| formula | space group | case | theory | remark | result |
|---|---|---|---|---|---|
| Ru1 Zr4 | R-3m, No. 166 | at the lattice parameters of Ti4Ru | r2SCAN meta-GGA | - | mean nearest-neighbour distance 2.654 Å; Zr-site bond distance averaged over the first neighbor shell 2.866 Å |
| wurtzite-stannite Cu2HgGeS4 | Pmn21 | +2.25% biaxial strain in the (010) plane, other dimensions held | HSE06 hybrid DFT | - | mean nearest-neighbour distance 2.321 Å; shortest Ge–neighbor distance in the first coordination shell 2.250 Å; maximum distance from Ge to its first-shell neighbors 2.262 Å |
| Cu6 Ir1 Ni1 | P4/mmm, No. 123 | +2% biaxial strain in (001), no Poisson relaxation | r2SCAN meta-GGA | - | mean nearest-neighbour distance 2.548 Å; shortest Ni–neighbor distance in the first coordination shell 2.530 Å; maximum distance from Ni to its first-shell neighbors 2.631 Å |
| Ba2CoAuN2 | Pmmm | on the lattice of Ba2CoCuN2 | r2SCAN meta-GGA | - | mean nearest-neighbour distance 2.164 Å; mean Au-site bond distance (CN = 2) 1.899 Å |
| Fe5Al3 | Im-3m | +2% biaxial strain in the (001) plane, other dimensions held | DFT (PBEsol) | - | mean nearest-neighbour distance 2.471 Å; shortest Al–neighbor distance in the first coordination shell 2.471 Å; maximum distance from Al to its first-shell neighbors 2.471 Å |
| F6 Na1 Rh1 Sr1 | P312, No. 149 | +2.4% biaxial strain in (0001), no Poisson relaxation | HSE06 hybrid DFT | - | mean nearest-neighbour distance 2.083 Å; shortest Rh–neighbor distance in the first coordination shell 1.991 Å; maximum distance from Rh to its first-shell neighbors 1.991 Å |
| Au1 S3 Sn1 Y1 | Cmcm, No. 63 | +1.5% biaxial strain in (001), no Poisson relaxation | r2SCAN meta-GGA | - | mean nearest-neighbour distance 2.524 Å; shortest Au–neighbor distance in the first coordination shell 2.328 Å; maximum distance from Au to its first-shell neighbors 2.328 Å |
| rhombohedral CdSnO3 | - | ε = +2% along [11-20], all other strain components zero | HSE06 hybrid DFT | - | mean nearest-neighbour distance 2.093 Å; shortest Cd–neighbor distance in the first coordination shell 2.234 Å; maximum distance from Cd to its first-shell neighbors 2.522 Å |
| Bi1 Co1 Rh2 | I4/mmm, No. 139 | collinear up-up-down state | DFT (PBEsol) | - | mean nearest-neighbour distance 2.741 Å |
| Ag1 Al3 Cu3 | I4mm, No. 107 | at the lattice parameters of AgCu3In3 | DFT (PBEsol) | - | mean nearest-neighbour distance 2.731 Å; Al-site bond distance averaged over the first neighbor shell 2.963 Å |
| Ni2 Se3 | R-3, No. 148 | at the lattice parameters of V2Se3 | DFT (PBEsol) | - | mean nearest-neighbour distance 2.388 Å; mean Ni-site bond distance (CN = 6) 2.405 Å |
| Co4 Ni1 | I4/mmm, No. 139 | at the lattice parameters of NiCu4 | r2SCAN meta-GGA | - | mean nearest-neighbour distance 2.510 Å; mean Co-site bond distance (CN = 12) 2.513 Å |
| Al2 C2 Ta1 Ti3 | P3m1, No. 156 | +1.5% biaxial strain in (10-10), no Poisson relaxation | r2SCAN meta-GGA | - | mean nearest-neighbour distance 2.320 Å; shortest Ti–neighbor distance in the first coordination shell 2.107 Å; maximum distance from Ti to its first-shell neighbors 2.131 Å |
| N6 Ta5 Zr3 | C2/m, No. 12 | at the lattice parameters of Ta5Nb3N6 | r2SCAN meta-GGA | - | mean nearest-neighbour distance 2.148 Å; mean Zr-site bond distance (CN = 4) 2.185 Å |
| Ni3 Si1 | Fm-3m, No. 225 | at the lattice parameters of Fe3Si | r2SCAN meta-GGA | - | mean nearest-neighbour distance 2.436 Å; mean Ni-site bond distance (CN = 8) 2.436 Å |
| As1 Ba4 Cl5 | Immm, No. 71 | at the lattice parameters of Ba4AsBr5 | DFT (PBEsol) | - | mean nearest-neighbour distance 3.163 Å; Cl-site bond distance averaged over the first neighbor shell 3.404 Å |
| delafossite CuInO2 | - | shear strain of +2.25% between the [0001] and [11-20] directions | HSE06 hybrid DFT | - | mean nearest-neighbour distance 1.924 Å; shortest O–neighbor distance in the first coordination shell 1.839 Å; maximum distance from O to its first-shell neighbors 1.839 Å |
| Mn1 O3 Sr2 | C2/c, No. 15 | +2% biaxial strain in (001), no Poisson relaxation | r2SCAN meta-GGA | not the ground state | mean nearest-neighbour distance 2.185 Å; shortest Sr–neighbor distance in the first coordination shell 2.481 Å; maximum distance from Sr to its first-shell neighbors 2.800 Å |
| Cu1 Sb3 Ti2 | P-4m2, No. 115 | shear strain of +3.6% between the [100] and [001] directions | r2SCAN meta-GGA | - | mean nearest-neighbour distance 2.773 Å; shortest Sb–neighbor distance in the first coordination shell 2.671 Å; maximum distance from Sb to its first-shell neighbors 3.000 Å |
| C4 N1 Ti5 | Immm, No. 71 | +2.25% biaxial strain in (010), no Poisson relaxation | r2SCAN meta-GGA | - | mean nearest-neighbour distance 2.153 Å; shortest N–neighbor distance in the first coordination shell 2.153 Å; maximum distance from N to its first-shell neighbors 2.223 Å |
| O3 Sc2 | Pbcn, No. 60 | at the lattice parameters of In2O3 | r2SCAN meta-GGA | - | mean nearest-neighbour distance 2.121 Å; mean Sc-site bond distance (CN = 6) 2.199 Å |
| Al1 Fe14 Mn1 | Cmmm, No. 65 | ε = +1.5% along [001], all other strain components zero | DFT (PBEsol) | - | mean nearest-neighbour distance 2.418 Å; shortest Al–neighbor distance in the first coordination shell 2.423 Å; maximum distance from Al to its first-shell neighbors 2.800 Å |
| Ag5 As1 Sc1 | P4/mmm, No. 123 | at the lattice parameters of ScPd5As | r2SCAN meta-GGA | - | mean nearest-neighbour distance 2.609 Å; Ag-site bond distance averaged over the first neighbor shell 2.790 Å |
| Ca2 Cu1 Ge2 | C2/m, No. 12 | ε = +1% along [100], all other strain components zero | r2SCAN meta-GGA | - | mean nearest-neighbour distance 2.735 Å; shortest Ge–neighbor distance in the first coordination shell 2.506 Å; maximum distance from Ge to its first-shell neighbors 3.266 Å |